Simulation summary

crystal & symmetry & case & functional & remark & result \\
\hline
In2BaS2Se2 & Cccm & - & MACE-MPA-0 (machine-learned potential) & - & atomic volume 31.1 Å^3/atom \\
GaBr2I & C2/m & under 4 GPa & HSE06+D3 & - & atomic volume 30.3 Å^3/atom \\
Al5P2As3 & I-4m2 & - & PBE0 & - & theoretical smallest direct gap 2.955 eV \\
Pb2GeSSe2 & I4mm & on the lattice of Pb2SnSSe2 & LAK & - & theoretical smallest direct gap 1.251 eV \\
AlZr2 & I4/mcm & +1.5% [100] uniaxial strain & PBEsol & - & atomic volume 20.5 Å^3/atom \\
Au3BaSi & R3m & - & PBEsol & - & atomic volume 22.6 Å^3/atom \\
Au3RbS2 & P-3m1 & same cell size and shape as RbAu3Se2 & HSE06 & - & mean distance to the closest neighbouring atom 2.582 Å \\
YHI2 & P63/mmc & - & HSE06+D3(BJ) & - & CBM effective mass 0.72 mₑ \\
Ga3AlMg2O8 & R-3m & - & PBEsol & - & longitudinal sound velocity vl (polycrystalline) 7.755 km s⁻¹; transverse sound velocity vt of the polycrystalline aggregate 4.142 km s⁻¹; Debye temperature from elastic constants 635.0 K \\
InYSe2 & R3m & - & PET-OMAD-S (machine-learned potential) & - & atomic volume 27.4 Å^3/atom \\
Ca2MgNBi & P4/mmm & - & vdW-DF & - & enthalpy of formation -1.04 eV/atom \\
MgCaBa & I4mm & +1% isotropic strain within the (110) plane & PBEsol & without LO-TO splitting & highest phonon wavenumber at q = 0 (without LO–TO splitting) 182 cm-1 \\
PdFe2Pt & P4/mmm & - & r2SCAN+SOC & - & total magnetic moment per atom 1.76 μB/atom \\
PdCo4Fe & P3m1 & - & EAM (force field) & without LO-TO splitting & highest phonon wavenumber at q = 0 (without LO–TO splitting) 303 cm-1 \\
AlPt2MgCd & I-4m2 & - & r2SCAN+SOC & - & atomic volume 18.0 Å^3/atom \\
AlYLaCd & F-43m & - & MS1 & - & enthalpy of formation -0.40 eV/atom \\
In4NAs3 & Amm2 & -2.25% isotropic strain within the (001) plane & HSE06 & - & atomic volume 24.3 Å^3/atom \\
ZnHgTe2 & I-42d & under 1.5 GPa & N12 & without LO-TO splitting & highest phonon wavenumber at q = 0 (without LO–TO splitting) 190 cm-1 \\
AuZn2AlTe4 & I-42m & - & r2SCAN & - & theoretical density 6.132 g cm⁻³; mean distance to the closest neighbouring atom 2.652 Å; a-axis lattice constant 6.188 Å; c lattice constant 12.24 Å; mean distance between the gold site and the 4 closest atoms 2.735 Å \\
AlGaBaSe4 & P4/nbm & -0.75% isotropic strain within the (001) plane & PBEsol & - & atomic volume 27.9 Å^3/atom \\
AuLiO2 & Cmcm & - & SevenNet-0 (machine-learned potential) & - & frequency of the lowest Γ-point optical mode (negative values denote imaginary frequencies) -109.6 cm-1 \\
PbZr3O8 & C222 & - & HSE06 & - & atomic volume 14.6 Å^3/atom \\
Bi2AgRuO6 & R3 & - & AM05 & - & atomic volume 14.0 Å^3/atom \\
TaMo2TiSi4 & Pmm2 & +3% uniaxial deformation along [010], cell otherwise fixed & HISS & - & mean density of states in a window of roughly ±0.2 eV centred on EF 0.292 states/eV per atom; E(ε) − E(0) 15.21 meV atom⁻¹; uniaxial stress σ (positive in tension) 11.23 GPa \\
Al2AgZr & P4/mmm & same cell size and shape as ZrCuAl2 & SCAN & - & mean density of states in a window of roughly ±0.2 eV centred on EF 0.379 states/eV per atom; mean carrier speed at the Fermi energy 6.068 10⁵ m/s \\
InSiTe2S & C2 & - & LDA & - & theoretical E_gap 0.50 eV \\
Sn4PdPt & P4/mmm & - & HSE06 & - & K0 94 GPa \\
Fe2MnCrZr2 & C2/m & - & SevenNet-0 (machine-learned potential) & - & enthalpy of formation -0.23 eV/atom \\
SrPd2As2 & I4/mmm & - & HSE06 & - & enthalpy of formation -0.92 eV/atom \\
TaLiS3 & R3c & - & r2SCAN+D3(BJ)-ATM & - & frequency of the lowest Γ-point optical mode (negative values denote imaginary frequencies) 55.22 cm-1 \\
NbZrAg & I4mm & - & HSE06 & - & mean density of states in a window of roughly ±0.2 eV centred on EF 0.649 states/eV per atom; mean carrier speed at the Fermi energy 3.922 10⁵ m/s \\
Ca2Li2HfSe5 & C2/m & - & r2SCAN & - & enthalpy of formation -1.78 eV/atom \\